First-principles data

compound & symmetry & theory & result \\
\hline
sodium silver tantalum selenide NaAg$_2$TaSe$_4$ & #121 & r2SCAN+rVV10 & V/N 25 Å3/atom \\
V$_{O3}$ (threefold site) adjacent to Sn in HfO$_2$ with Δμ(O) = −2 eV & - & VASP (PBEsol, Makov-Payne) & thermal trap depth of the first electron 1.80 eV; optical trap depth of the first electron 3.15 eV; effective correlation energy U -0.512 eV \\
ZrSiTe & I4/mmm & r2SCAN meta-GGA & ΔH$_f$ -0.8 eV atom⁻¹ \\
Bi$_2$O$_2$Te (bismuth oxytelluride) & #139 & r2SCAN meta-GGA & mass density 9.41 g/cm3; ΔE vs. competing phases -9 meV atom⁻¹; E$_{coh}$ 3.44 eV atom⁻¹ \\
HoThAl4 & I-4m2 & r2SCAN meta-GGA & ΔH$_f$ -0.5 eV atom⁻¹ \\
Ba$_2$SbH & #166 & r2SCAN+rVV10 & ΔH$_f$ -0.9 eV atom⁻¹ \\
rubidium copper sulfide Rb$_2$Cu$_9$S$_6$ & #164 & r2SCAN meta-GGA & V/N 25 Å3/atom \\
potassium indium chloride K$_4$InCl$_5$ & #87 & r2SCAN+rVV10 & ΔH$_f$ -2.0 eV atom⁻¹ \\